Calculated properties

At the band alignment in G0W0 (on r²SCAN's bands) level, the (0001) face of La4Ti3O12 (R-3) (atoms: as cut) shows an E_vac − E_VBM at the G0W0 level of 5.00 eV and a G0W0 electron affinity of 0.10 eV.

At the r²SCAN, against HSE06's band edges level, gallium in an interstitial position (Ga_i) in ordered ZnSe0.75S0.25 (R3m) shows a defect donor level below the conduction band edge of 0.21 eV, an EA − EV of 2.26 eV and an energy separation between the deepest defect level and the nearest band edge of 0.67 eV.

According to r²SCAN+rVV10, the (10-14) surface of SrCeN2 (R-3m) has a γ_surf of 0.87 J/m^2.

According to r2SCAN, nitrogen in an interstitial position (N_i) in MnNi5 (Cmmm) has a N binding energy (one added atom) of -0.73 eV, a partial atomic volume of a single added N atom of 8.7 Å³ and a M_tot(host cell + one N atom) − M_tot(host cell) of -0.89 Bohr magnetons.

At the r2SCAN level, the (0001) face of KMgAsO4 (R-3) shows an ionization potential (IP) of 5.44 eV.

According to r2SCAN, MnP-type CrP (Pnma) (no spin) has a D_calc of 5.76 g/cm^3, a cohesive energy of the solid of 3.87 eV atom⁻¹ and a density of states at the Fermi level of 0.652 per eV per atom. In experiments on CrP (MnP type, Pnma), the density is 5.46 g/cm³ (powder, direct density measurement).

According to r2SCAN, BaNbMo2Te3 (P21/m) has a D_calc of 7.02 g/cm^3, a decomposition energy (negative if stable) of -14 meV per atom, a cohesive energy of the solid of 4.66 eV atom⁻¹ and a density of states at the Fermi level of 0.16 per eV per atom.

At the r2SCAN level, the (116) face of Ca2Pt7AlAs3 (I-4m2) shows an E_vac − EF of 4.60 eV.

At the r2SCAN level, the (11-22) face of Zr5Sb3 (P63/mcm) shows an E_vac − EF of 3.69 eV.

According to r2SCAN, the (0001) face of Hf6Al7 (R-3m) (remark: on the Hf side of (0001), with the saddle 0.23 eV below the gas) has an Ea(H2(g) dissociative adsorption, r2SCAN) of 0 eV.

At the r²SCAN+U+rVV10 level, the (20-5) face of Ca2Fe7O11 (C2/m) shows a γ_surf of 1.39 J/m^2.

According to r²SCAN+rVV10, Ba2YAg5S6 (C2/m) has a D_calc of 5.69 g/cm^3, a decomposition energy (negative if stable) of -12 meV per atom and a cohesive energy of the solid of 4.33 eV atom⁻¹.

At the r2SCAN level, the (10-12) surface of LaNi3Ge2 (P63/mmc) (no spin) shows an E_vac − EF of 3.89 eV.

According to r2SCAN, DyMnGe (Pnma) has a K0 of 83 GPa.

At the r2SCAN level, Ca5InAl5 (P-6m2) shows an E_f of -0.37 eV atom⁻¹.

At the r2SCAN level, rutile-type RuO2 shows a D_calc of 7.03 g/cm^3, a decomposition energy (negative if stable) of -208 meV per atom, a cohesive energy of the solid of 5.19 eV atom⁻¹ and a density of states at the Fermi level of 0.38 per eV per atom. When it is measured, the density is 7.05 g/cm³ and the cohesive energy is 5.02 eV per atom (heats of formation).

At the r2SCAN level, the (210) face of delta-Gd2Si2O7 (Pnma) shows a γ_surf of 1.12 J/m^2.

At the r2SCAN level, In8Ga7Al16RuO48 (C2) shows an E_f of -2.48 eV atom⁻¹.

According to r²SCANh, Ca8In15SbO32 (R-3m) has a computed band gap of 1.70 eV.

At the the study of a defect (r²SCAN+rVV10, along one configuration coordinate) level, potassium at the cadmium position (K_Cd) in ordered Cd0.875Zn0.125Te (F-43m) shows a full width at half height of the defect luminescence band at room temperature of 0.25 eV and a HR factor of the defect of 16.4.

According to r2SCAN, Mo3Mn3C (Fd-3m) has a magnetic moment per atom of 0.41 μ_B/atom.

At the r²SCAN+rVV10, harmonic level, Bi3InS6 (P21/m) shows a frequency of the lowest-lying optic mode at the Brillouin-zone centre (r²SCAN, imaginary taken as negative) of 21 cm^-1, a highest zone-centre mode frequency from r²SCAN, neglecting LO–TO splitting of 315 cm^-1, a min. cell-doubling phonon freq. (r2SCAN, imaginary as negative) of 13 cm^-1, a frequency of the leading phonon instability in r²SCAN (negative, 0 if no mode is unstable) of 0 cm^-1, a r²SCAN maximum phonon frequency ω_max of 315 cm^-1 and an average phonon frequency ⟨ω⟩ calculated with r2SCAN of 163 cm^-1.

According to G0W0 with spin-orbit coupling, ordered Cd0.75Zn0.25Te (P-43m) has a computed band gap of 1.63 eV.

At the r2SCAN level, HfPdGa2 (Pnma) shows a magnetic moment per atom of 0.00 μ_B/atom.

At the r²SCAN+rVV10 level, La3Ni3Bi (Cmcm) shows a K0 of 67 GPa.

According to the study of a defect (r²SCAN, against HSE06's band edges), molybdenum at the thorium position (Mo_Th) in Th2Se5 (Pbcn) has a defect formation energy at mid-gap under the most favorable growth conditions of 2.75 eV.

According to r2SCAN, Sr3Pd7B2 (R-3m) has a D_calc of 8.09 g/cm^3, a decomposition energy (negative if stable) of 3 meV per atom, a cohesive energy of the solid of 4.48 eV atom⁻¹ and a density of states at the Fermi level of 0.21 per eV per atom.

According to r2SCAN, the (001) surface of La9In4 (I4/m) has an E_vac − EF of 3.15 eV.

At the RPBE level, the (110) face of AgAuZn2 (Fm-3m) shows a ΔE_ads(OH) at the RPBE level of -0.08 eV, a chlorine adsorption energy calculated with the RPBE functional of -0.71 eV and a RPBE adsorption energy of Cl relative to that of OH of -0.633 eV.

According to r2SCAN, HfTa3N6 (P21/m) has a cell volume per atom of 10.9 Å³ per atom.

According to PBEsol, the (12-31) face of Ta3AsTe3 (P63/m) has a γ_surf of 0.93 J/m^2.

According to PBE0, AgSc7B24O48 (C2) has an E_f of -2.67 eV atom⁻¹.